Pd(111) + 1.0 Cl nm⁻² (terrace), etch step *Pd + *Cl → PdCl(g) (the Pd is an adatom, and takes Cl from the terrace), surface unit cell of 1.05 nm² by r2SCAN+rVV10 (remark: r2SCAN+rVV10's magnetism here may be an artefact; the saddle may be that of another motion) => Pd-Cl distance at the transition state (a bond that the reaction forms) 3.34 Å, Pd-Cl distance at the transition state (a bond that the reaction breaks, shorter of two) 2.47 Å, Pd-Cl distance at the transition state (a bond that the reaction breaks, longer of two) 2.47 Å, lower bound on the transition state's imaginary frequency 37 cm-1
rutile TiO2 in P42/mnm, Fe on Ti's site by r2SCAN with HSE06 band edges (remark: a charge may not be stable; such peaks were too low in GaN; this method missed its lab check on levels) => emission peak if radiative (electron capture at charge 0) 1.09 eV
HfO2 in the tetragonal P42/nmc phase with 12.5% scandium and 6.25% tungsten substitution on the cation sublattice, fully relaxed, single Hf26Sc4W2O64 SQS by PBEsol (remark: not checked against measurements; the tetragonal cell is distorted, and is tetragonal only on average) => shortest edge of the pseudocubic cell 5.040 Å, middle edge of the pseudocubic cell 5.067 Å, longest edge of the pseudocubic cell 5.191 Å
amorphous In-Ga oxide (In:Ga = 2:1), O atom (bonded to 3 In at 2.06 to 2.11 Å), defect-free, quenched sample 4 by r2SCAN with semicore states (remark: such values missed their lab check; a learned potential made the glass) => quadrupole coupling C_Q of ¹⁷O 2.11 MHz
bare (-111) surface of monoclinic HfO2, surface Hf atom (bonded to 6 O and H; 0.9 Å below the adsorbate-free surface's top heavy atom; one of 2 alike) beside intact adsorbed trisilylamine, adsorption density 0.76 nm⁻² by r2SCAN ΔSCF on r2SCAN+rVV10 geometries (remark: its lab check passed, but had no case like this; its calibration, in a metal, may not carry over; at best metastable, as a reacted form is lower; less sure for a transition metal in a compound) => core-level Hf 4f7/2 binding energy (from the vacuum level of the adsorbate-free surface, calibrated to one measured line) 21.63 eV
monoclinic zirconia in P21/c, Al_{Zr}–Cl_{O}, charge +1, spin 1/2, on the O site with 3 Zr at a mean 2.09 Å, about C1 symmetry, nucleus: O with 3 Zr at 2.17 to 2.24 Å, with the most spin by PBEsol on HSE06 geometries (remark: this charge is never the stable one) => isotropic ¹⁷O hyperfine coupling a -23.9 MHz, axial ¹⁷O hyperfine coupling b (A∥ = a + 2b) -82.5 MHz, quadrupole coupling eQVzz/h of ¹⁷O -7.51 MHz, net spin on the atom (in its Voronoi cell) 0.544 electrons
HfO2:Al (12.5 cat%) in the monoclinic P21/c phase with compensating V_O on 3.12% of sites, film constrained in plane to the (001) net of the polar phase, biaxially strained by 0%, own lowest-energy orientation, alloy modeled by one Hf28Al4O62 SQS by r2SCAN+rVV10 (remark: not checked against measurements; a more distorted form of the stress-free polar phase is lower) => energy relative to the polar Pca21 film -49.7 meV per formula unit
vacant As site close to the coherent, pseudomorphic Al0.25Ga0.75As/GaAs(001) interface, Al0.25Ga0.75As side of interface 1, d = 5.0 Å, NN = 1 Al + 3 Ga by HSE06 (remark: one site in one model; this method missed its lab check) => isotropic Ga-69 hyperfine coupling of the atom with the most spin (charge state -2) 1497.0 MHz
the aqueous oxidation of the Si-Si bond of SiF3-SiH3 (a cluster model of silicon) by HO2⁻, 3 further explicit waters, etchant at 1 mol/L, multistep oxidation by ωB97M-V/C-PCM//B3LYP-D4 (remark: this method missed its lab check) => Gibbs energy of the first transition state relative to the separated reactants (Si-O forms and 2 H transfers, 25 °C) 32.2 kJ/mol, Gibbs energy of the first intermediate relative to the separated reactants (adduct, 25 °C) -70.5 kJ/mol, Gibbs energy of the second transition state relative to the separated reactants (Si-O forms and 3 H transfers, 25 °C) -0.2 kJ/mol, Gibbs energy of the second intermediate relative to the separated reactants (adduct, 25 °C) -42.9 kJ/mol, Gibbs energy of the third intermediate relative to the separated reactants (adduct, 25 °C) -62.6 kJ/mol
solid Cr(hmds)2(tmeda), crystal of discrete molecules packed in C2/c, 4 f.u. in the primitive cell by rev-vdW-DF2 (remark: this method missed its lab check on differences between like compounds; this functional's sublimation energies depend on the pseudopotentials) => static sublimation energy (no vibrations) 155.8 kJ/mol, sublimation enthalpy at 298 K (estimated as the static energy minus 2RT) 150.8 kJ/mol, energy to separate the crystal into unrelaxed molecules 162.0 kJ/mol, energy change of a free molecule on relaxing from its shape in the crystal -6.2 kJ/mol
non-crystalline Al2O3 with F, in reconstructed form, recoil ejection of O from the surface, PKA: O with 2 O–Al bonds to the surface, depth from topmost atom: 2.28 Å, direction: outward normal, cell: 1.11 nm², temperature: 0 K by r2SCAN (remark: not checked against measurements; a learned potential made the glass) => frozen-atom removal energy (to take neutral O far away with every atom frozen) 9.20 eV
glassy Ga2O3, H atom (neighbours Ga at 1.55 Å (which has 3 O), Ga at 1.93 Å (4 O); nearest O at 2.42 and 2.47 Å) at an O vacancy with one H 2.9 Å away (charge -1; as H on metal; the missing O was bonded to 3 Ga; the metals nearest to the vacant site are Ga at 1.3 Å, Ga at 1.6 Å, Ga at 2.6 Å, Ga at 3.5 Å and Ga at 3.5 Å) by r2SCAN (remark: such values missed their lab check, which had only other elements; a learned potential made the glass; metals trap two of the electrons) => quadrupole coupling C_Q of ²H 0.101 MHz, field-gradient asymmetry η 0.03
non-crystalline In–Ga–Zn oxide with [In]:[Ga]:[Zn] = 2:1:2, O atom (bonded to 3 In and 1 Zn; 3.22 Å from the defect) at an O vacancy (charge +2; the missing O was bonded to 2 In, 1 Ga and 1 Zn; nearest metals Ga at 1.6 Å, Zn at 1.9 Å, In at 2.5 Å, In at 2.7 Å and In at 3.3 Å) by r2SCAN (remark: not checked against measurements; a learned potential made the glass; includes a lasting rearrangement of the glass; without the cell's charged background, about 0.2 eV higher per unit of positive charge; with the core hole its sign may differ) => initial-state O 1s binding-energy shift (relative to its element's mean in the defect-free film) 0.65 eV, initial-state O 1s binding-energy shift (relative to the same atom without the defect) 0.18 eV
wurtzite ZnO with Li on 16.7% of the cation sites and Sc on 16.7% of the cation sites, stress-free, one quasi-random Zn32Li8Sc8O48 cell, uniform polarization reversal through the layered hexagonal structure by HSE06 on r2SCAN+rVV10 geometries (remark: not checked against measurements) => switching barrier 33.1 meV per formula unit
SiH2Cl2* dissociation to SiH2Cl* + Cl* on the (10-12) face of Si-terminated NbSi2 carrying 7.8 CH3O per nm², 1.53 nm² surface supercell by RPBE//rev-vdW-DF2 (remark: the surface itself rearranges; an adsorbed state may be short-lived; it may split as it lands; the layer rearranges into a higher form than its reference, and a lower one may exist; only an estimate, as no saddle converged; further bonds break past the saddle; the reactant is unbound in this method, so this means little) => activation barrier from the adsorbed reactant 2.80 eV
substitutional Mg on the Ta site 0.9 Å below the N-terminated ε-TaN(10-11) surface by rev-vdW-DF2 (remark: this method missed its lab check on pure metals) => substitution energy (Mg taken from solid Mg, Ta returned to solid Ta) 0.77 eV, segregation energy (from the like site 3.3 Å deep, negative if this site is favored) -1.13 eV
α-cristobalite SiO2(101) with 4.9 single silanols per nm², band of the antisymmetric C-H stretch of CH3 bonded to N (the lower in wavenumber of 2 such; 7 modes per cell) at the reacting site before the step O-Mo(NMe2)3* → O-MoH(NMe2)2* + MeN=CH2 (earlier: Mo(NMe2)4 binds at O-H and loses NMe2 as HNMe2), 1.6 nm² cell by PBEsol (remark: not checked against measurements) => infrared intensity (per cell, field normal to the surface) 49 km/mol
4H-silicon carbide in P63mc, Ge on the Si site next to vanadium on the Si site, 4H polytype, charge +1, on the Si site with 4 C at 1.89 to 1.90 Å and the Si site with 4 C at 1.88 to 1.89 Å, atom: C with 2 Si at 1.89 Å, 1 V at 1.92 Å and 1 Ge at 1.99 Å, 1.9 Å from the defect by PBEsol ΔSCF on r2SCAN geometries (remark: such values missed their lab check) => core-level C 1s binding-energy shift (relative to the same site in the perfect crystal) 0.50 eV, core-level C 1s binding-energy shift (relative to the mean over C's sites in the perfect crystal) 0.53 eV
wurtzite zinc oxide, Ag_{Zn}–V_{Zn}, charge +1, spin 1, about C1 symmetry, nucleus: Zn with 4 O at 1.94 to 2.02 Å, 3.97 Å from the atom with the most spin by PBEsol on HSE06 geometries (remark: the ground state is unsure) => quadrupole coupling eQVzz/h of ⁶⁷Zn 12.6 MHz, net spin on the atom (in its Voronoi cell) 0.017 electrons
interstitial N2 molecule in a-InZnO with In:Zn = 1:1, averaged over void-adjacent sites by HISS (remark: a learned potential made the glass; not checked against measurements; a lower hop is often missed; one hop doesn't show how mobile it is) => lowest single-hop barrier (charge 0, N2 moves to another place) 1.61 eV
reaction Rh(CH2CHCH2)(CO)2* → Rh(CH2CHCH2)(CO)* + CO* on Si-terminated MnP-type RhSi(011) (axes b < a < c) precovered with 3.8 N(CH3)2 per nm², 1.58 nm² surface supercell by rev-vdW-DF2 (remark: this method missed its lab check on clean surfaces' barriers) => activation barrier from the adsorbed reactant 0.84 eV, energy of the transition state relative to the gas-phase reactant -1.30 eV
bare Rh(111), Cl atom (in Cl3MoO; bonded to Mo, and to 2 Rh of the surface) of the adsorbed product of the step MoOCl4 → MoOCl3* + Cl*, coverage 1.01 per nm² by r2SCAN+rVV10 (remark: the product may have lower forms) => bond length Cl-Mo 2.63 Å, shortest bond length Cl-Rh (to the surface) 2.47 Å, longest bond length Cl-Rh (to the surface) 2.53 Å, height above the adsorbate-free surface's top heavy atom 2.1 Å
ZrN (100) surface, bare before adsorption, with 9.5 × 10¹⁴ F atoms/cm² adsorbed, surface unit cell of 0.84 nm² by r2SCAN+rVV10 (remark: a rebuilt layer, which a real surface needn't reach; its electronic state is in doubt) => mean Bader charge (added F bonded to 2 Zr) -0.75 e, mean F-Zr bond length (added F bonded to 2 Zr) 2.107 Å
*CH3CH2I → *CH3CHI + *H on Mo(110) predosed with bromine to 5.3 atoms nm⁻², 1.12 nm² surface supercell by harmonic transition-state theory on rev-vdW-DF2 (remark: this method missed its lab check on clean surfaces' barriers; the layer rearranges into a higher form than its reference, and a lower one may exist; the path may rise further; any barrier to entering the layer is left out; only an estimate, as no saddle converged; further bonds break past the saddle) => log10 of the reaction probability per collision from the gas (300 °C, if the layer doesn't block it) -13.7
non-crystalline In–Ga–Zn oxide with [In]:[Ga]:[Zn] = 2:3:1, O atom (neighbours Ga at 1.84 Å (which has 4 O), In at 2.20 Å (6 O), In at 2.21 Å (5 O)), defect-free, melt-quenched sample 6, broadened by 1 eV, energy scale aligned to the experimental peak of ZnO by LAK with a full core hole on r2SCAN geometries (remark: such values missed their lab check; a learned potential made the glass) => peak energy of the O K-edge absorption (5th of 5 peaks) 545.1 eV
CH2CHCHCO on Al/Ru-terminated RuAl(110) by detailed balance with unit sticking on rev-vdW-DF2 (remark: this method missed its lab check on binding energies) => log10 of the desorption rate constant in s⁻¹ (200 °C) -10.3, log10 of the desorption rate constant in s⁻¹ (300 °C) -5.1, log10 of the desorption rate constant in s⁻¹ (400 °C) -1.4
substitutional Y on an Hf site near the amorphous HfO2/amorphous InGaZn4O7 interface, within a-HfO2, 0.7 Å beyond interface 1, first shell of 5 O by HSE06 (remark: one site in one model; a metastable level; involves a charge at which the stack's own anions bond to each other; this method missed its lab check; includes rebonding) => mass-weighted displacement ΔQ between the charge states (+1/0) 9.4 amu^½ Å
bare Al(111), Cl atom (bonded to Al of the surface; one of 2 alike) of reacted Cl2 (split into 2 × Cl (on Al)), coverage 0.91 per nm² by RPBE ΔSCF on r2SCAN+rVV10 geometries (remark: its lab check passed, but had no case like this; other products may be lower) => core-level Cl 2p3/2 binding energy (from the Fermi level, calibrated to one measured line) 198.09 eV
ordered PbZr0.5Ti0.5O3 in R3m, Fe_{i}, under the most favourable growth conditions for the dopant, Δμ_Fe = -0.53 eV relative to the elemental phase by r2SCAN with HSE06 band edges (remark: a lower state may be missing; an unsure finite-size correction; not checked against measurements) => formation energy with Fermi level at valence band top (charge +5) -6.14 eV
gaseous GeMe2(OH)2, name: dihydroxydimethylgermane by binary-encounter-Bethe (BEB) theory on G0W0 levels//ωB97X-D3(BJ) (remark: not checked against measurements) => total electron-impact ionization cross section at 12 eV 0.181 Å², total electron-impact ionization cross section at 15 eV 1.26 Å², total electron-impact ionization cross section at 20 eV 4.25 Å², total electron-impact ionization cross section at 30 eV 8.66 Å², total electron-impact ionization cross section at 50 eV 12.5 Å², total electron-impact ionization cross section at 70 eV 13.4 Å²
reaction Ru(EtCp)2* → Ru(cyclo[C(CH2CH3)CCHCHCH])(EtCp)* + H* on Ru(10-15) precovered with 1.2 (EtCp) per nm², 1.69 nm² surface supercell by rev-vdW-DF2 (remark: this method missed its lab check on clean surfaces' barriers; an adsorbate's ring lies on the surface, and has nearly left its metal; an adsorbed state may be short-lived) => activation barrier from the adsorbed reactant 0.48 eV
bilayer of GaSe-type In2SeTe (Se-In-In-Te from the bottom) in AbbA CbbC stacking, site order: bottom to top, uppercase = anion by rev-vdW-DF2 (remark: not checked against measurements; sensitive to the choice of valence shells) => energy relative to AbbA BaaB stacking -12.61 meV per unit cell, interlayer spacing between the facing atomic planes 3.030 Å